{"compound": "β-Si3N4", "space_group": "P63/m", "system": "Si on N's site next to a vacancy of N, charge -3, spin 1/2, on the N site with 3 Si at a mean 1.74 Å and the N site with 3 Si at a mean 1.74 Å, about C1 symmetry, nucleus: Si with 3 N at 1.85 to 1.90 Å and 1 Si at 2.34 Å, with the most spin", "method": "PBEsol on HSE06 geometries", "spin-up minus spin-down electron count in the atom's Voronoi cell [electrons]": 0.201}
{"compound": "Y-doped t-HfO₂ (P42/nmc) with 6.25% cation substitution, 1.56% charge-compensating and 3.12% uncompensated O vacancies per O site", "system": "unstressed, disorder represented by a single Hf₃₀Y₂O₆₁ quasirandom cell", "method": "r2SCAN", "remark": "not checked against measurements; the tetragonal cell is distorted, and is tetragonal only on average; the cell is held, and may deform if free", "direction-averaged optical permittivity": 4.98}
{"compound": "amorphous In-Ga-Zn oxide (In:Ga:Zn = 10:1:1)", "system": "O atom (bonded to 4 In at 2.15 to 2.23 Å), defect-free, quenched sample 1", "method": "r2SCAN with semicore states", "remark": "such values missed their lab check; a learned potential made the glass; the sign means little, as η is near 1", "¹⁷O NMR quadrupolar coupling parameter C_Q [MHz]": -1.79}
{"compound": "antipolar Pbca-Hf₀.₅Zr₀.₅O₂ with 6.25% of the host cations replaced by yttrium and 1.56% of the oxygen sites left vacant to compensate", "system": "in-plane cell vectors of the polar phase's (111) plane scaled by -1% biaxial strain, own orientation of lowest energy, one special quasi-random Hf₁₅Zr₁₅Y₂O₆₃ cell", "method": "PBEsol", "remark": "not checked against measurements", "smallest pseudocubic lattice constant [Å]": 5.008, "intermediate edge length of the pseudocubic cell [Å]": 5.071, "largest of the three pseudocubic cell lengths [Å]": 5.225}
{"compound": "amorphous multicomponent oxide with In, Ga and Zn cations in a mole ratio of 1:3:2", "system": "In atom (bonded to 5 O; 3.77 Å from the defect) at an O vacancy holding one H (charge -1; as H on metal; the missing O was bonded to 3 Ga; nearest metals Ga at 1.4 Å, In at 2.1 Å, Zn at 2.4 Å, Ga at 3.3 Å and Ga at 3.4 Å)", "method": "r2SCAN", "remark": "such values missed their lab check, which had only other elements; a learned potential made the glass; metals trap two of the electrons, and in HSE06 such forms are almost never as stable as charge +1", "quadrupole coupling constant C_Q of ¹¹⁵In [MHz]": -299, "quadrupolar asymmetry parameter ηQ": 0.48}
{"compound": "CH₃N(C)CH₃(ads) → N(CH₃)₂(ads) + C(ads) on mixed-terminated (Al/Ni) NiAl(110)", "method": "harmonic transition-state theory on optB88-vdW//rev-vdW-DF2", "remark": "the same calculation in rev-vdW-DF2 missed its lab check on barriers", "log10 k_fwd (s⁻¹) at 200 °C": 3.6, "log10 k_fwd (s⁻¹) at 300 °C": 5.0, "log10 k_fwd (s⁻¹) at 400 °C": 6.0, "log10 of the reverse reaction rate per site in s⁻¹ at unit coverages and 300 °C": 6.9}
{"compound": "Zr-substituted rutile TiO₂ (1 Zr_Ti per 8-f.u. cell)", "system": "(110) film clamped to the lattice of SnO2, space group P1, the ideal rutile cell's axes a ≤ b, single domain at 0 K and fixed strain", "method": "PBEsol", "remark": "the same calculation in r2SCAN+rVV10 missed its lab check; functionals give different space groups; for one orientation of the dopants; the cell is polar, so this may be a frozen ferroelectric's response; undoped rutile TiO2 comes out much too soft", "average static dielectric constant": 122, "static out-of-plane permittivity": 80.5, "static dielectric constant along a": 77.4, "total (electronic + ionic) dielectric constant along b": 63.1, "static relative permittivity along the c axis": 225}
{"compound": "InGaZnO₄ (amorphous, quench rate = 270 K/ps)", "system": "Ga atom (bonded to 5 O; 3.48 Å from the defect) at interstitial H (charge -1; as a hydroxyl; nearest metals Ga at 2.5 Å, Zn at 2.6 Å, Zn at 2.7 Å, In at 2.7 Å and Zn at 2.8 Å)", "method": "r2SCAN", "remark": "such values missed their lab check; a learned potential made the glass; it may ionize in a larger cell; metals trap two of the electrons, and in HSE06 such forms are almost never as stable as charge +1; includes a lasting rearrangement of the glass; the sign means little, as η is near 1", "⁷¹Ga NMR quadrupolar coupling parameter C_Q [MHz]": -12.3, "quadrupolar asymmetry parameter ηQ": 0.98}
{"compound": "m-hafnium oxide", "system": "C–S defect pair (C_O–S_O), charge +1, at a 3-fold site of O, C1 symmetry, local vibrational mode: the only one, shared by the defect's C and S", "method": "r2SCAN", "remark": "its lab check passed, but had no case like this; may lie within the host's longitudinal optical band", "Δω_harm (³²S → ³⁴S, defect S atom) [1/cm]": -4.7}
{"compound": "Al(CH₃)₂* fragmentation step giving Al(CH₃)* + CH₃* on an Ru(101̄1) slab", "method": "harmonic transition-state theory on RPBE//rev-vdW-DF2", "log10 k_fwd (s⁻¹) at 200 °C": 12.4, "log10 k_fwd (s⁻¹) at 300 °C": 12.4, "log10 k_fwd (s⁻¹) at 400 °C": 12.4, "log10 of the reverse reaction rate per site in s⁻¹ at unit coverages and 300 °C": 6.1}
{"compound": "Sc-doped SrTiO₃ perovskite with 1 Sc on Ti sites and 1 interstitial hydrogen per 8 f.u.", "system": "zero-stress geometry in P1, lowest-energy atomic arrangement found, axes chosen so that apc ≤ bpc ≤ cpc", "method": "PBEsol", "remark": "not checked against measurements; its symmetry isn't settled", "a-axis lattice constant [Å]": 3.885, "lattice constant b [Å]": 3.918, "lattice constant c [Å]": 3.964, "unit-cell volume per formula unit (V/Z) [Å^3]": 60.34, "average cation–anion–cation bond angle between linked octahedra [°]": 168.6, "max. cell-angle deviation from 90° [°]": 0.2}
{"compound": "S replacing Sc at the coincidence heterointerface of Al₃Sc(111) and the Ti-terminated (111) face of TiN", "system": "A = 0.87 nm² per solute, coincidence lattice of 1:4 surface meshes, azimuthal rotation 0°, TiN strained by -3.4% and -3.4%", "method": "PBEsol", "remark": "the same calculation in r2SCAN missed its lab check; an idealized interface, with no sites tried inside the TiN; the conductor would break within itself first", "free-surface minus interface segregation energy per solute atom (Rice-Wang, negative = embrittling), with the solute on the Al₃Sc fracture surface [eV]": 0.55}